Computed values

Task: estimate the r2SCAN+rVV10 result for the (010) face of monoclinic ordered Bi2Te2.5Se0.5 [Cm, #8].
Answer: specific surface energy 0.58 J/m^2

Task: estimate the HSE06 hybrid DFT result for tetragonal ScAgTe2 [P-42_1m, #113].
Answer: computed Eg (direct) 1.05 eV and computed band-gap energy (incl. SOC) 0.90 eV

Q: What does r2SCAN+rVV10 give for Sc2AsTe [R-3m]?
A: The Wulff shape elongation is 1.01, the flatness of the equilibrium crystal habit is 1, the percentage area of the main crystallographic form in the equilibrium habit is 97 %, the weighted surface energy γ̄ (Wulff shape) is 0.74 J/m^2, the E_form (5 nm NP) is -1.375 eV per atom and the equilibrium morphology sphericity is 0.81.

Q: What does r2SCAN+rVV10 give for CaRhBi [Pnma]?
A: The D_calc is 8.55 g/cm³, the decomposition energy (negative if stable) is 24 meV/atom, the atomisation energy per atom is 4.18 eV per atom and the D(EF) is 0.50 per eV per atom.

Q: What does r2SCAN+rVV10 give for triclinic In7PtMg16Cu8Se32 [P1, #1]?
A: The E_form is -0.92 eV per atom.

Q: What does HSE06 hybrid DFT give for NaAlTe2 [I4/mcm]?
A: The computed Eg (direct) is 2.06 eV and the computed band-gap energy (incl. SOC) is 1.96 eV.

Task: estimate the r2SCAN meta-GGA result for pyrite-type platinum dibismuthide.
Answer: lowest antisite pair formation energy 2.24 eV

Q: What does HSE06 hybrid DFT give for monoclinic Cu2B2Se3S [C2, #5]?
A: The E_form is -0.29 eV per atom.

Q: What does HSE06 hybrid DFT give for cubic magnesia [Pm-3m, #221]?
A: The computed bandgap is 4.26 eV.
In experiments on MgO (Fm-3m), the band gap is 7.67 eV (ground-state structure, not zinc-blende).

Task: estimate the r2SCAN+rVV10 result for hexagonal AlNa3K6Sb4 [P6_3/mmc, #194].
Answer: E_form -0.60 eV per atom

Task: estimate the r2SCAN meta-GGA result for the (001) face of orthorhombic Pt2Nb [Immm, #71].
Answer: specific surface energy 2.39 J/m^2

Task: estimate the r2SCAN meta-GGA result for cubic Ga2CoCr [Fm-3m, #225].
Answer: E_form -0.11 eV per atom

Q: What does r2SCAN meta-GGA give for orthorhombic In2NiCa [Cmcm, #63]?
A: The elastic shear modulus is 34 GPa and the Young's modulus of elasticity is 87 GPa.

Q: What does r2SCAN meta-GGA give for the (10-1) face of monoclinic Ag3MgLi [P2_1/m, #11]?
A: The work function φ is 3.44 eV.

Q: What does r2SCAN+rVV10 give for the (11-20) face of wurtzite magnesium sulphide?
A: The specific surface energy is 0.74 J/m^2.

Task: estimate the r2SCAN meta-GGA result for orthorhombic CdHg2SeS2 [Cmc2_1, #36].
Answer: computed bandgap 0.27 eV